Simulation summary

r²SCAN+rVV10 run on bare W(110), reaction pyridine → C5H4N* + H* (by C-H scission), 1.13 nm² cell (remark: this method missed its lab check on barriers) finished: ETS − EIS, with the adsorbed state as initial state (IS) = 0.79 eV, transition-state energy relative to the separated reactants = -2.56 eV